DFT results

clean Si(001)-2×1, calculated in a cell of four dimers, reaction SiHCl3(g) → SiHCl2* + Cl* (dissociative adsorption; the two halves go to the two atoms of one dimer) at whichever two nearby dimer atoms give the lowest path (bare Si and bare Si), cell cross-section 1.18 nm² parallel to the surface
functional: rev-vdW-DF2//r2SCAN+rVV10
remark: not checked against measurements
E_ads of the unreacted molecule (negative = bound): -0.39 eV
reaction energy relative to the separated reactants: -2.30 eV